With r2SCAN+rVV10, we obtain for a surface O atom (bonded to Si, and to Hf of the adsorbate; 0.5 Å below the adsorbate-free surface's top heavy atom; one of 3 alike) beside the adsorbed product of the step O-H* + (O)2Hf(C5H5)(NMe2)* → (O)3Hf(C5H5)* + HNMe2 (earlier: HfCp(NMe2)3 binds at O-H and loses NMe2 as HNMe2, then the grafted group loses NMe2 as HNMe2 to another O-H) on amorphous SiO2 with 4.1 OH per nm² (coverage 0.69 per nm²) (remark: one small patch, and a learned potential made the glass; the surface is metastable, as it has a lower form; the product may have lower forms) an O–Si bond length of 1.61 Å and an O–Hf bond length to the adsorbate of 1.98 Å.